First-principles data

Within transition-state theory on r2SCAN+rVV10 (no better than guessing on published processes), the initial uptake of MoCl5 after the inhibitor (dimethylamino)trimethylsilane (100 Pa; a layer with a one-molecule gap in each cell wherever it stays, which leaves SiOCH with none) on pristine Mo(110) against a methylated amorphous SiO2 model of SiOCH bearing 2.8 Si-CH3 and 1.4 OH groups per nm² (P_prec = 10 Pa) (remark: this method missed its lab check on sticking probabilities; first steps on ideal surfaces, not a film's selectivity; one patch of a glass that a learned potential made; the slab may have a lower form; this approach missed its lab check on selectivity; uptake on Mo(110) may be too high) is found to have an orders of magnitude by which uptake on Mo(110) is faster than on SiOCH at 250 °C of 3.3, an orders of magnitude by which uptake on Mo(110) is faster than on SiOCH at 400 °C of 3.7 and an orders of magnitude by which uptake on Mo(110) is faster than on SiOCH at 550 °C of 3.9.